compound, symmetry, case, theory, remark, result
VO2 (vanadium(IV) oxide), "I4/mmm, No. 139", under uniaxial strain of +2% in the [001] direction, SevenNet-0 (machine-learned potential), -, "energy relative to the unstrained cell 1.087 meV/atom; uniaxial stress, positive in tension 0.701 GPa"
AlInO3, "Cm, No. 8", (001) plane strained biaxially by -3%, DFT-LDA, -, "energy relative to the unstrained cell 11.54 meV/atom; mean in-plane stress, positive in tension -4.953 GPa"
Sn8AuPd, "C222, No. 21", "+3% [010] uniaxial strain, lateral dimensions fixed", MACE-MPA-0 (machine-learned potential), -, "energy relative to the unstrained cell 4.860 meV/atom; uniaxial stress, positive in tension 1.970 GPa"
Hf6O, "P-31c, No. 163", "+2% biaxial strain parallel to (0001), zero out-of-plane strain", r2SCAN meta-GGA, doubtful, energy relative to the unstrained cell 15.11 meV/atom
Ga3CdZn2Sc3O12, "Cm, No. 8", under uniaxial strain of -1% in the [010] direction, PET-OMAD-S (machine-learned potential), -, "energy relative to the unstrained cell 0.590 meV/atom; uniaxial stress, positive in tension -1.641 GPa"
manganese(II) aluminate spinel, -, (001) plane strained biaxially by -2.4%, rigid-ion Morse (force field), -, "energy relative to the unstrained cell 5.993 meV/atom; mean in-plane stress, positive in tension -4.282 GPa"
CsCl-type HgLi, -, "+1.5% [110] uniaxial strain, lateral dimensions fixed", PET-OMat-S (machine-learned potential), -, "energy relative to the unstrained cell 0.803 meV/atom; uniaxial stress, positive in tension 0.909 GPa"
Al2O3 (aluminum(III) oxide), "R3m, No. 160", under uniaxial strain of -1.5% in the [11-20] direction, PET-MAD-S 1.6 (machine-learned potential), -, "energy relative to the unstrained cell 1.750 meV/atom; uniaxial stress, positive in tension -4.070 GPa"
wurtzite aluminium nitride, "P63mc, No. 186", (0001) plane strained biaxially by +2.4%, PBE+D4, -, "energy relative to the unstrained cell 16.01 meV/atom; mean in-plane stress, positive in tension 10.06 GPa"
Zn6CdSe3Te4, "R3m, No. 160", (0001) plane strained biaxially by +3%, DFT (PBEsol), -, "energy relative to the unstrained cell 13.58 meV/atom; mean in-plane stress, positive in tension 2.760 GPa"
Co2Fe, "C2/m, No. 12", under uniaxial strain of +1.5% in the [001] direction, MEAM (force field), -, "energy relative to the unstrained cell 2.334 meV/atom; uniaxial stress, positive in tension 3.932 GPa"
Ti2ZrBa3O9, "P4mm, No. 99", (001) plane strained biaxially by -1%, SevenNet-l3i5 (machine-learned potential), -, "energy relative to the unstrained cell 1.973 meV/atom; mean in-plane stress, positive in tension -2.209 GPa"
RuAl2, I4/mmm, +1% uniaxial strain along [100], DFT (PBE), -, "energy relative to the unstrained cell 0.966 meV/atom; uniaxial stress, positive in tension 2.249 GPa"
ZnSiO3 (zinc metasilicate), "R32, No. 155", under uniaxial strain of +1.2% in the [0001] direction, rigid-ion Morse (force field), -, "energy relative to the unstrained cell 1.726 meV/atom; uniaxial stress, positive in tension 5.105 GPa"
w-boron nitride, -, (11-20) plane strained biaxially by +1.6%, PET-OMAD-S (machine-learned potential), -, "energy relative to the unstrained cell 8.613 meV/atom; mean in-plane stress, positive in tension 14.27 GPa"
δ-tungsten mononitride, "P-6m2, No. 187", "+3.6% [1-100] uniaxial strain, lateral dimensions fixed", DFT-LDA, doubtful, energy relative to the unstrained cell 26.52 meV/atom
diamond (carbon), -, (111) plane strained biaxially by +1%, PET-OMat-S (machine-learned potential), -, "energy relative to the unstrained cell 4.144 meV/atom; mean in-plane stress, positive in tension 11.45 GPa"
ZnRuP2, R3m, +1.6% biaxial strain in the (0001) plane, PET-OMat-S (machine-learned potential), -, "energy relative to the unstrained cell 3.394 meV/atom; mean in-plane stress, positive in tension 1.884 GPa"
Tl2Te5, I4/m, +1.6% biaxial strain in the (110) plane, DFT (PBE), -, "energy relative to the unstrained cell 1.724 meV/atom; mean in-plane stress, positive in tension 0.454 GPa"
alpha-trisilicon tetranitride, "P31c, No. 159", under uniaxial strain of -1% in the [0001] direction, DFT (PBEsol), -, "energy relative to the unstrained cell 1.317 meV/atom; uniaxial stress, positive in tension -3.886 GPa"
PdPtS4, -, "2D form, in-plane εxx = εyy = -3%", rev-vdW-DF2, -, "energy relative to the unstrained cell 21.76 meV/atom; mean in-plane stress, positive in tension -3.327 N/m"
ordered In0.4Ga0.2Al0.4P, "R3m, No. 160", under uniaxial strain of +2.4% in the [1-100] direction, SevenNet-l3i5 (machine-learned potential), -, "energy relative to the unstrained cell 3.907 meV/atom; uniaxial stress, positive in tension 2.324 GPa"
TiO2, P3221, -1.2% biaxial strain in the (11-20) plane, PET-OMAD-S (machine-learned potential), -, "energy relative to the unstrained cell 1.447 meV/atom; mean in-plane stress, positive in tension -0.600 GPa"
B2S2Te, "I41md, No. 109", under uniaxial strain of -2.4% in the [110] direction, PET-MAD-S 1.6 (machine-learned potential), -, "energy relative to the unstrained cell 4.159 meV/atom; uniaxial stress, positive in tension -3.405 GPa"